Relaxed structures from a DFT study of Fe on B's site at the As core of the 90° Shockley partial in BAs (F-43m)

They can include metastable forms and reference structures, such as a clean host or a free molecule. Learned potentials proposed many of the starting structures, and made any amorphous part.

The defect in the dipole's cell (As288B287Fe, charge -2, net moment 1 μB), relaxed in r2SCAN:
576
Lattice="16.5858 -16.6472 0.0114 18.557 16.6472 -0.0169 0 0 13.5337" pbc="T T T"
As 17.328 -14.209 0.025
B 19.239 -13.495 0.024
As 13.267 -11.469 0.015
As 19.151 -11.424 0.016
B 15.224 -10.752 0.017
B 21.068 -10.7 0.011
As 9.275 -8.686 0.016
As 15.196 -8.667 0.013
As 21.042 -8.646 0.007
B 17.156 -7.971 0.012
As 17.18 -5.893 0.012
As 22.996 -5.905 0
B 7.257 -5.168 0.01
B 13.263 -5.18 0.008
B 19.145 -5.201 0.007
B 24.941 -5.241 0.016
As 30.672 -3.261 0.017
As 24.993 -3.185 0.019
As 7.193 -3.076 0.003
As 13.343 -3.092 0.008
As 19.233 -3.126 0.007
B 3.22 -2.426 0.026
B 15.357 -2.418 0.008
As 32.392 -0.393 0.012
As 15.574 -0.343 0.022
B 17.559 0.348 0.003
B 1 0.351 0.04
As 29.954 2.305 0.011
As 17.786 2.421 0.008
As 6.492 2.491 0.006
As 12.06 2.554 0.023
B 19.772 3.118 0.006
B 31.907 3.095 0.005
B 13.997 3.177 0.008
As 14.073 5.227 0.008
As 19.881 5.194 0.006
As 25.801 5.194 0.044
B 27.816 5.835 0.009
B 16.017 5.899 0.005
B 21.861 5.883 0.01
As 10.251 7.984 -0.009
As 16.054 7.957 0.007
As 21.899 7.968 0.007
B 12.191 8.643 0.013
B 17.994 8.657 0.004
B 23.867 8.669 0.013
As 12.187 10.682 0.029
As 17.981 10.727 0.004
As 23.856 10.761 0.004
B 14.121 11.351 0.009
B 19.917 11.433 0.003
As 19.845 13.509 0.005
B 15.964 14.163 0.004
B 26.93 -2.536 0.108
As 2.998 -0.336 0.068
B 6.746 0.396 0.077
B 25.726 3.122 0.061
B 11.603 0.57 0.297
As 27.254 -0.51 0.356
B 9.951 0.566 0.992
As 9.325 2.543 1.525
B 10.281 -5.126 1.649
As 10.306 -3.007 1.589
As 29.499 -0.57 1.605
B 7.362 5.973 1.642
As 14.4 -14.23 1.71
B 16.327 -13.507 1.714
As 16.231 -11.435 1.708
As 22.04 -11.393 1.692
B 12.244 -10.798 1.706
B 18.168 -10.733 1.706
As 12.231 -8.683 1.698
As 18.136 -8.661 1.702
As 23.933 -8.643 1.677
B 8.286 -7.962 1.711
B 14.206 -7.976 1.706
B 20.078 -7.96 1.699
B 25.875 -7.994 1.694
As 25.879 -5.965 1.701
As 14.229 -5.88 1.706
As 20.1 -5.895 1.698
As 8.291 -5.838 1.697
B 16.213 -5.198 1.704
B 22.05 -5.212 1.693
As 4.248 -3.098 1.72
As 16.297 -3.117 1.707
As 22.125 -3.144 1.692
B 29.724 -2.596 1.711
B 24.077 -2.481 1.704
B 6.204 -2.362 1.73
B 12.388 -2.355 1.682
B 18.288 -2.428 1.698
As 18.482 -0.354 1.692
As 24.259 -0.399 1.673
B 20.482 0.34 1.666
B 33.265 0.334 1.706
B 14.693 0.362 1.724
As 26.709 2.319 1.746
As 14.895 2.438 1.702
As 20.727 2.413 1.695
As 3.641 2.456 1.708
B 28.847 2.95 1.698
B 16.856 3.122 1.701
B 22.751 3.083 1.698
B 5.517 3.198 1.688
B 11.175 3.308 1.684
As 28.816 5.098 1.693
As 16.96 5.193 1.698
As 22.842 5.178 1.701
As 11.201 5.312 1.691
B 13.139 5.936 1.697
B 18.921 5.891 1.697
B 24.835 5.88 1.734
As 13.159 7.972 1.704
As 18.963 7.966 1.697
As 24.863 7.981 1.714
B 15.094 8.646 1.702
B 20.92 8.667 1.697
As 15.083 10.694 1.705
As 20.911 10.749 1.697
B 17.002 11.412 1.698
B 22.864 11.464 1.698
As 16.935 13.478 1.696
B 18.842 14.197 1.697
As 18.639 16.289 1.71
B 27.81 -5.309 1.751
As 27.811 -3.278 1.786
As 12.729 -0.284 1.766
B 3.972 0.378 1.771
As 6.039 -0.263 1.869
B 26.217 0.271 1.928
As 9.847 -0.237 3.027
B 8.348 3.282 3.248
B 9.407 -2.298 3.29
B 23.313 0.302 3.342
B 30.294 0.284 3.333
As 8.329 5.304 3.312
As 17.331 -14.207 3.407
B 19.241 -13.49 3.408
As 13.276 -11.461 3.397
As 19.15 -11.425 3.398
B 15.23 -10.75 3.398
B 21.07 -10.717 3.391
As 9.276 -8.688 3.398
As 15.2 -8.667 3.395
As 21.039 -8.661 3.389
B 11.247 -7.959 3.386
B 17.159 -7.972 3.394
B 22.97 -7.974 3.375
As 17.182 -5.895 3.393
As 22.978 -5.934 3.384
As 11.257 -5.839 3.369
B 24.919 -5.305 3.388
B 13.252 -5.164 3.398
B 19.144 -5.202 3.39
B 7.31 -5.107 3.399
As 24.938 -3.284 3.392
As 30.656 -3.223 3.412
As 13.311 -3.067 3.406
As 19.229 -3.13 3.387
As 7.301 -2.971 3.393
B 3.204 -2.428 3.404
B 15.341 -2.411 3.403
B 21.193 -2.443 3.382
As 21.359 -0.367 3.369
As 32.311 -0.386 3.369
As 2.983 -0.337 3.42
As 15.551 -0.337 3.439
B 17.559 0.349 3.407
B 1.012 0.355 3.401
B 11.789 0.395 3.441
As 17.789 2.421 3.393
As 23.707 2.366 3.409
As 29.964 2.36 3.375
As 12.023 2.482 3.371
As 6.469 2.56 3.395
B 13.971 3.14 3.39
B 19.776 3.116 3.387
B 31.92 3.105 3.378
As 25.831 5.135 3.431
As 14.06 5.206 3.387
As 19.885 5.195 3.387
B 27.833 5.831 3.394
B 16.009 5.884 3.389
B 21.867 5.886 3.388
B 10.249 5.974 3.375
As 16.049 7.946 3.389
As 10.252 7.999 3.386
As 21.909 7.978 3.387
B 12.196 8.641 3.399
B 17.989 8.652 3.388
B 23.882 8.694 3.396
As 12.193 10.674 3.416
As 17.978 10.722 3.388
As 23.884 10.798 3.388
B 14.113 11.373 3.402
B 19.912 11.429 3.387
As 19.838 13.503 3.385
B 15.952 14.174 3.386
B 26.839 -2.586 3.496
B 25.808 3.012 3.461
B 6.93 0.566 3.694
As 26.531 -0.579 3.785
B 8.573 0.561 4.401
As 24.237 -0.548 4.943
As 9.187 2.526 4.926
As 10.294 -3.008 5.04
B 7.37 5.96 5.029
As 14.392 -14.228 5.094
B 16.324 -13.511 5.098
As 16.229 -11.438 5.093
As 22.037 -11.385 5.091
B 12.275 -10.759 5.089
B 18.166 -10.737 5.091
As 12.249 -8.662 5.079
As 18.132 -8.666 5.087
As 23.937 -8.646 5.064
B 8.286 -7.969 5.09
B 14.218 -7.965 5.086
B 20.073 -7.97 5.082
B 25.874 -7.98 5.086
As 14.238 -5.878 5.083
As 20.089 -5.909 5.082
As 25.877 -5.949 5.094
As 8.291 -5.846 5.086
B 27.814 -5.302 5.119
B 16.219 -5.197 5.084
B 22.033 -5.236 5.076
B 10.275 -5.128 5.066
As 22.09 -3.185 5.077
As 4.228 -3.114 5.086
As 16.307 -3.12 5.085
B 24.028 -2.566 5.071
B 29.674 -2.515 5.089
B 6.164 -2.365 5.083
B 12.339 -2.35 5.12
B 18.294 -2.428 5.081
As 18.491 -0.353 5.087
As 29.503 -0.419 5.061
B 20.467 0.345 5.067
B 33.248 0.336 5.061
B 3.857 0.375 5.123
B 14.575 0.369 5.144
As 14.878 2.437 5.09
As 20.721 2.417 5.079
As 3.638 2.463 5.09
B 16.849 3.116 5.081
B 22.739 3.1 5.078
B 28.952 3.072 5.095
B 5.521 3.218 5.091
B 11.126 3.179 5.058
As 11.173 5.238 5.062
As 16.957 5.189 5.08
As 22.839 5.184 5.081
As 28.873 5.162 5.083
B 13.119 5.9 5.079
B 18.919 5.886 5.078
B 24.837 5.866 5.096
As 13.147 7.949 5.086
As 18.962 7.962 5.078
As 24.865 7.973 5.084
B 15.088 8.63 5.08
B 20.918 8.662 5.078
As 15.081 10.683 5.08
As 20.907 10.742 5.075
B 16.999 11.411 5.078
B 22.856 11.456 5.075
As 16.935 13.484 5.075
B 18.847 14.198 5.078
As 18.65 16.292 5.073
As 27.804 -3.269 5.152
As 5.806 -0.283 5.173
As 12.496 -0.261 5.241
As 26.978 2.345 5.156
B 27.547 0.299 5.308
As 8.68 -0.264 6.405
B 9.139 -2.328 6.665
As 21.416 -0.371 6.729
B 23.446 0.305 6.701
B 30.419 0.285 6.735
As 23.733 2.375 6.742
B 8.346 3.261 6.66
As 8.321 5.288 6.716
As 17.33 -14.207 6.793
B 19.24 -13.494 6.792
As 13.279 -11.454 6.786
As 19.152 -11.423 6.784
B 15.232 -10.745 6.787
B 21.068 -10.7 6.778
As 9.278 -8.685 6.784
As 15.2 -8.662 6.781
As 21.041 -8.647 6.775
B 11.252 -7.97 6.769
B 17.159 -7.969 6.78
B 22.978 -7.959 6.759
As 11.271 -5.86 6.751
As 17.18 -5.892 6.779
As 22.991 -5.91 6.769
B 24.937 -5.253 6.785
B 7.258 -5.167 6.776
B 13.264 -5.179 6.775
B 19.144 -5.202 6.775
As 24.972 -3.201 6.793
As 30.653 -3.233 6.764
As 7.195 -3.076 6.77
As 13.343 -3.091 6.776
As 19.228 -3.128 6.775
B 3.222 -2.424 6.792
B 15.357 -2.418 6.776
B 21.198 -2.445 6.766
As 32.369 -0.384 6.757
As 3.004 -0.334 6.834
As 15.572 -0.343 6.789
B 17.556 0.347 6.77
B 1.011 0.353 6.803
B 6.748 0.397 6.845
As 17.784 2.42 6.773
As 29.987 2.358 6.791
As 6.492 2.491 6.773
As 12.06 2.554 6.79
B 25.812 3.02 6.795
B 19.768 3.117 6.767
B 31.931 3.114 6.783
B 13.996 3.176 6.775
As 25.834 5.141 6.775
As 14.073 5.226 6.775
As 19.88 5.193 6.769
B 27.833 5.836 6.772
B 16.017 5.896 6.771
B 21.86 5.883 6.769
B 10.248 5.951 6.751
As 10.251 7.982 6.759
As 16.054 7.953 6.771
As 21.9 7.969 6.769
B 12.193 8.637 6.778
B 17.994 8.656 6.769
B 23.866 8.675 6.769
As 12.188 10.675 6.794
As 17.982 10.726 6.768
As 23.856 10.764 6.766
B 14.113 11.365 6.762
B 19.918 11.433 6.768
As 19.848 13.509 6.769
B 15.953 14.171 6.763
B 26.917 -2.58 6.868
B 11.604 0.57 7.065
As 27.206 -0.579 7.151
B 9.952 0.566 7.759
As 29.504 -0.572 8.341
As 9.325 2.543 8.292
As 23.933 -8.643 8.445
B 10.281 -5.126 8.416
As 10.306 -3.007 8.357
B 12.388 -2.355 8.449
As 24.23 -0.397 8.435
B 20.475 0.341 8.437
B 33.264 0.335 8.449
B 22.748 3.087 8.447
B 7.362 5.973 8.409
As 14.404 -14.229 8.484
B 16.33 -13.507 8.484
As 16.231 -11.435 8.478
As 22.04 -11.393 8.46
B 12.245 -10.797 8.477
B 18.168 -10.733 8.475
As 12.231 -8.682 8.468
As 18.136 -8.661 8.471
B 8.286 -7.963 8.474
B 14.206 -7.976 8.474
B 20.078 -7.96 8.468
B 25.875 -7.996 8.462
As 25.878 -5.967 8.472
As 14.229 -5.88 8.474
As 20.099 -5.895 8.467
As 8.291 -5.838 8.463
B 27.813 -5.321 8.514
B 16.212 -5.198 8.472
B 22.049 -5.212 8.462
As 4.248 -3.098 8.485
As 16.296 -3.117 8.475
As 22.121 -3.145 8.463
B 29.717 -2.599 8.465
B 24.072 -2.48 8.477
B 6.204 -2.362 8.497
B 18.286 -2.428 8.467
As 18.478 -0.354 8.46
As 12.729 -0.284 8.534
B 3.974 0.378 8.538
B 14.694 0.362 8.492
As 26.697 2.321 8.542
As 14.895 2.438 8.469
As 20.725 2.414 8.45
As 3.642 2.456 8.476
B 28.85 2.951 8.481
B 16.856 3.122 8.467
B 5.518 3.198 8.456
B 11.175 3.308 8.451
As 28.815 5.099 8.468
As 16.96 5.193 8.463
As 22.841 5.181 8.454
As 11.201 5.311 8.459
B 13.139 5.935 8.464
B 18.921 5.89 8.462
B 24.834 5.88 8.458
As 13.159 7.971 8.47
As 18.963 7.965 8.462
As 24.863 7.98 8.454
B 15.095 8.644 8.459
B 20.921 8.667 8.461
As 15.084 10.693 8.457
As 20.911 10.749 8.461
B 17.002 11.411 8.458
B 22.864 11.464 8.462
As 16.935 13.477 8.453
B 18.842 14.197 8.457
As 18.639 16.289 8.46
As 27.809 -3.295 8.558
As 6.04 -0.263 8.636
B 26.167 0.277 8.653
As 9.847 -0.237 9.795
B 8.348 3.282 10.015
B 22.972 -7.971 10.143
As 11.256 -5.84 10.136
B 9.407 -2.298 10.057
As 21.365 -0.362 10.137
As 32.327 -0.398 10.104
B 30.312 0.247 10.109
B 23.319 0.309 10.116
As 12.023 2.482 10.138
B 19.778 3.117 10.149
As 8.329 5.304 10.079
B 21.867 5.888 10.149
B 10.249 5.974 10.143
As 23.884 10.794 10.15
As 19.836 13.502 10.149
B 15.961 14.164 10.142
As 17.331 -14.208 10.175
B 19.241 -13.491 10.175
As 13.265 -11.473 10.168
As 19.15 -11.425 10.166
B 15.223 -10.756 10.167
B 21.07 -10.717 10.159
As 9.274 -8.69 10.166
As 15.197 -8.672 10.164
As 21.04 -8.66 10.157
B 11.243 -7.961 10.154
B 17.157 -7.974 10.162
As 17.181 -5.896 10.161
As 22.982 -5.929 10.152
B 24.922 -5.294 10.156
B 13.251 -5.164 10.166
B 19.144 -5.202 10.158
B 7.309 -5.108 10.165
As 24.956 -3.266 10.162
As 30.672 -3.252 10.163
As 13.311 -3.067 10.174
As 19.23 -3.129 10.156
As 7.301 -2.971 10.16
B 26.853 -2.563 10.247
B 3.203 -2.43 10.169
B 15.341 -2.411 10.171
B 21.194 -2.439 10.153
As 2.979 -0.338 10.184
As 15.553 -0.336 10.207
B 17.561 0.349 10.177
B 1.005 0.353 10.162
B 11.789 0.395 10.209
As 29.939 2.323 10.158
As 17.79 2.422 10.158
As 23.675 2.388 10.16
As 6.469 2.56 10.162
B 13.972 3.141 10.157
B 25.714 3.117 10.188
B 31.904 3.09 10.152
As 14.06 5.207 10.155
As 19.885 5.196 10.151
As 25.796 5.189 10.16
B 27.817 5.827 10.16
B 16.01 5.886 10.154
As 16.048 7.948 10.153
As 10.252 7.998 10.154
As 21.908 7.978 10.15
B 12.196 8.641 10.166
B 17.99 8.651 10.153
B 23.883 8.688 10.152
As 12.194 10.673 10.186
As 17.977 10.722 10.152
B 14.121 11.355 10.151
B 19.912 11.428 10.151
As 26.673 -0.521 10.495
B 6.928 0.565 10.461
B 8.572 0.56 11.169
As 24.3 -0.536 11.689
As 9.188 2.525 11.693
As 12.238 -8.675 11.847
As 23.938 -8.645 11.831
B 20.072 -7.969 11.849
As 20.092 -5.908 11.849
B 22.035 -5.231 11.843
B 10.274 -5.128 11.833
As 22.102 -3.179 11.842
As 10.293 -3.007 11.807
B 24.037 -2.547 11.836
B 6.162 -2.366 11.85
B 18.295 -2.427 11.849
As 29.626 -0.571 11.84
B 20.477 0.347 11.838
B 33.241 0.326 11.828
As 20.717 2.42 11.847
B 16.853 3.118 11.849
B 22.724 3.11 11.846
B 11.126 3.179 11.825
As 11.173 5.239 11.829
As 16.959 5.192 11.847
As 22.831 5.192 11.848
B 13.119 5.901 11.847
B 18.922 5.887 11.845
B 7.369 5.961 11.796
As 18.963 7.962 11.845
B 15.089 8.63 11.846
B 20.92 8.66 11.845
As 15.082 10.681 11.847
As 20.906 10.741 11.843
B 17 11.409 11.844
B 22.856 11.45 11.842
As 16.936 13.48 11.842
B 18.847 14.196 11.843
As 18.645 16.288 11.835
As 14.385 -14.238 11.861
B 16.318 -13.516 11.864
As 16.225 -11.442 11.86
As 22.037 -11.385 11.858
B 12.25 -10.78 11.857
B 18.163 -10.739 11.858
As 18.131 -8.667 11.854
B 8.283 -7.968 11.858
B 14.21 -7.973 11.853
B 25.874 -7.976 11.852
As 14.234 -5.882 11.85
As 25.88 -5.943 11.86
As 8.289 -5.845 11.853
B 27.814 -5.286 11.887
B 16.217 -5.199 11.852
As 27.819 -3.249 11.918
As 4.227 -3.117 11.853
As 16.307 -3.121 11.853
B 29.738 -2.597 11.855
B 12.339 -2.35 11.887
As 18.497 -0.353 11.857
As 5.803 -0.284 11.94
B 3.851 0.373 11.89
B 14.576 0.369 11.912
As 14.88 2.438 11.857
As 3.637 2.462 11.857
As 26.692 2.505 11.897
B 28.857 2.99 11.858
B 5.521 3.218 11.858
As 28.838 5.119 11.853
B 24.824 5.886 11.862
As 13.147 7.951 11.854
As 24.859 7.982 11.851
As 12.497 -0.26 12.008
Fe 27.751 0.599 12.033
As 8.678 -0.265 13.172
B 9.138 -2.328 13.431
B 8.345 3.261 13.427
B 11.249 -7.971 13.535
B 22.979 -7.955 13.525
As 11.27 -5.861 13.517
B 21.205 -2.441 13.53
As 21.443 -0.368 13.498
B 30.457 0.231 13.525
B 23.49 0.309 13.451
As 23.71 2.394 13.521
As 8.321 5.288 13.483
B 10.248 5.952 13.518
